Q: What does r2SCAN molecular dynamics give for the recoil ejection of H from the surface of GaN(10-10) with one F on each top Ga and one H on each top N (single trajectory, H bonded to 1 surface N atom and 0.65 Å lower than the highest atom, given 5.469 eV of kinetic energy along the outward normal, 0.99 nm² supercell, T = 0 K)?
A: The m(H) within the atomic spheres at t = 1.79 fs is 0.00 μB, the m(H) within the atomic spheres at t = 4.33 fs is 0.22 μB, the m(H) within the atomic spheres at t = 8.36 fs is 0.32 μB, the m(H) within the atomic spheres at t = 14.17 fs is 0.36 μB and the m(H) within the atomic spheres at t = 21.49 fs is 0.37 μB.

Task: estimate the r2SCAN+rVV10 result for the etch step (*Ge)(*GeH)2GeH + F2(g) → (*Ge)(*GeH)2GeF + HF(g) (F2 replacing H) on Ge(110) with a single hydrogen atom chemisorbed on each first-layer germanium atom (computational cell spanning 1.36 nm² in the surface plane).
Answer: change in outward dipole moment per cell after the reaction step and removal of any gaseous product, relative to the surface before the step -0.17 e Å

Task: estimate the HSE06 on r2SCAN geometries result for an O atom (bonded to 1 In and 2 Ga; 3.97 Å from the defect) at interstitial H (charge +1; as a hydroxyl; nearest metals Ga at 2.5 Å, In at 2.7 Å, Zn at 2.8 Å, Ga at 3.1 Å and In at 3.1 Å) in amorphous InGaZnO_x (In/Ga/Zn molar ratio 3/2/1) (remark: such values missed their lab check; a learned potential made the glass; includes a lasting rearrangement of the glass).
Answer: ¹⁷O C_Q 4.93 MHz

Q: What does r2SCAN ΔSCF on r2SCAN+rVV10 geometries give for an F atom (bonded to Si, and to Hf of the surface) of intact adsorbed SiF4 on HfO2(-111) (monoclinic, fluorinated, F coverage 18.3 nm⁻²) (areal coverage of 0.76 per square nanometer) (remark: not checked against measurements; the surface is metastable, as it has a lower form)?
A: The ΔBE(F 1s) vs. F bonded to Si in SiF4(g) is -0.20 eV, the initial-state contribution to the F 1s core-level shift relative to F bonded to Si in gas-phase SiF4 is 1.35 eV and the final-state relaxation contribution to the F 1s chemical shift from fluorine bonded to silicon in the free SiF4 molecule is -1.55 eV.

Task: estimate the ωB97M-V/SMD//B3LYP-D4 with no outer waters result for the aqueous conversion of [WO2(OH)2(H2O)2] and C7H6O3 into [WO(C7H4O3)(OH)2(H2O)] with elimination of 2 H2O (ligand, in any protonation state: salicylate) (remark: not checked against measurements, and ωB97M-V/SMD's mean absolute error on binding constants is 9.3 log units).
Answer: log_10 K (25 °C) 0.8 and standard Gibbs free energy of reaction at 25 °C -4.3 kJ/mol

Task: estimate the HSE06 on r2SCAN geometries result for an O atom (bonded to 2 In and 2 Zn; 3.24 Å from the defect) at interstitial H (charge -1; as H on metal; nearest metals Zn at 1.7 Å, In at 1.9 Å, Zn at 2.5 Å, Ga at 2.9 Å and In at 3.2 Å) in amorphous InGaZnO_x (In/Ga/Zn molar ratio 5/1/3) (remark: such values missed their lab check; a learned potential made the glass; usually not the lowest form at this charge).
Answer: ¹⁷O C_Q 2.97 MHz

Task: estimate the harmonic transition-state theory on r2SCAN+rVV10//rev-vdW-DF2 result for the surface reaction Co(CH2CHCH2)(CO)3(ads) → Co(CH2CHCH)(CO)3(ads) + H(ads) on Co/Si-terminated CoSi(100) initially covered with CH2CHCH2 at 2.6 per nm² (1.56 nm² of surface per periodic cell) (remark: the same calculation in rev-vdW-DF2 missed its lab check on clean surfaces' barriers; any barrier to entering the layer is left out; the slab's lower magnetic state isn't used; may be too fast, as any rise to the separated fragments isn't counted).
Answer: log10 of the reactive sticking probability at 300 °C, assuming no blocking by the layer 0.0

Task: estimate the PBEsol on r2SCAN+rVV10 geometries result for wurtzite AlN with Er replacing Al at the 180° domain wall on (11-20) (armchair-type IDB, defect with net charge 0e, defect coverage of one per 107 Å², planar wall displacement) (remark: not checked against measurements).
Answer: activation energy of the single wall step that crosses the defect, taken in the easier direction 1.688 eV, activation energy of the single wall step that crosses the defect, taken in the harder direction 1.688 eV, maximum cumulative energy rise as the domain wall passes the defect, easier direction 1.960 eV, overall migration barrier of the domain wall past the defect in the harder direction 1.960 eV and activation energy for motion of an equal area of pristine domain wall 1.873 eV

Task: estimate the r2SCAN with semicore states result for an In atom (bonded to 5 O at 2.07 to 2.35 Å) in a-InZnO (In:Zn = 1:2) (defect-free quenched configuration #4) (remark: such values missed their lab check, which had only other elements; a learned potential made the glass).
Answer: ¹¹⁵In quadrupole coupling C_Q (eQV_zz/h) 243 MHz

Task: estimate the HSE06 ΔSCF result for an O atom (bonded to 3 Ga at 1.89 to 2.09 Å and 1 In at 2.41 Å; 2.3 Å from the defect's centre; 6.5 Å into the amorphous InGa3Zn2O8 from the interface) at an O vacancy (charge 0; 6.5 Å into the amorphous InGa3Zn2O8 from the interface) in a stack of amorphous Al2O3/amorphous InGa3Zn2O8 heterostructure (remark: atoms' shifts narrowly missed their lab check; one small model of the interface).
Answer: O 1s chemical shift from the average binding energy in the bulk-like region of the amorphous InGa3Zn2O8 in the absence of the defect 0.30 eV

Task: estimate the PBEsol + spin-orbit coupling + Landauer transport result for Zn at the Σ5 (001) twist grain boundary in fcc Ir (substituting for Ir, 1.35 solute atoms per nm²) (remark: the same calculation in r2SCAN missed its lab check on pure metals' clean boundaries; may not be converged).
Answer: solute-induced increase in specific grain boundary resistance 0.075 fΩ m², RA 0.687 fΩ m², ⟨R⟩, average electron reflection probability 56.9 % and specific Landauer conductance (per unit area) 0.8284 ×10¹⁵ S/m²

Task: estimate the r2SCAN on HSE06 geometries result for the Cl–N complex (Cl_{O}–N_{O}) in monoclinic ZrO2 (P21/c) (charge -1, spin 1/2, on the O site with 4 Zr at a mean 2.21 Å and the O site with 3 Zr at a mean 2.09 Å, about C1 symmetry, nucleus: N with 4 Zr at 2.13 to 2.24 Å, part of the defect, 4.81 Å from the atom with the most spin) (remark: in a test radical the isotropic part was over 25% off the all-electron value).
Answer: isotropic ¹⁴N hfcc -0.06 MHz and ¹⁴N anisotropic hyperfine constant b (A∥ = a + 2b) -0.02 MHz

Q: What does HSE06 on r2SCAN geometries give for an O atom (bonded to 4 In; 2.89 Å from the defect) at interstitial H (charge -1; as H on metal; nearest metals In at 1.9 Å, In at 2.8 Å, In at 2.8 Å, In at 3.1 Å and In at 3.5 Å) in amorphous In2O3 (remark: such values missed their lab check; a learned potential made the glass; usually not the lowest form at this charge)?
A: The ¹⁷O C_Q is -1.40 MHz.

Task: estimate the r2SCAN with HSE06 band edges result for Bi on S's site in zinc-blende ZnS (F-43m) (remark: this method missed its lab check on levels).
Answer: zero-phonon line for hole capture in charge state -1 1.87 eV, reorganisation energy λ for hole capture by a centre of charge -1 0.36 eV, average phonon energy for hole capture in charge state -1 28 meV, lower bound to the Huang-Rhys S factor for hole capture at a centre in charge state -1 12.8, classical hole capture barrier from the configuration coordinate diagram (initial charge -1) 1.61 eV and PL band width W(300 K) for hole capture by the -1 state 0.33 eV

Q: What does r2SCAN give for an O atom (neighbours Zn at 1.97 Å (which has 4 O), Zn at 2.04 Å (4 O), In at 2.09 Å (5 O), In at 2.33 Å (6 O); 2.45 Å from the defect) at an O vacancy (charge 0; the missing O was bonded to 1 Ga and 3 Zn; nearest metals Ga at 1.4 Å, Zn at 1.7 Å, Zn at 1.8 Å, Zn at 2.5 Å and Zn at 3.5 Å) in amorphous InGaZnO_x (In/Ga/Zn molar ratio 1/3/6) (remark: such values missed their lab check; a learned potential made the glass)?
A: The ¹⁷O C_Q is -1.45 MHz and the quadrupole asymmetry parameter η is 0.68.

Q: What does HSE06 on r2SCAN geometries give for a Ga atom (bonded to 4 O; to 5 O without the defect; 3.85 Å from the defect) at an O vacancy holding two H (charge 0; as two H on metals; the missing O was bonded to 3 Ga; nearest metals Ga at 1.9 Å, Ga at 2.1 Å, Ga at 2.6 Å, Ga at 3.0 Å and Ga at 3.4 Å) in a-GaZnO (Ga:Zn = 5:1) (remark: such values missed their lab check; a learned potential made the glass)?
A: The ⁷¹Ga quadrupole coupling constant (C_Q) is 29.5 MHz.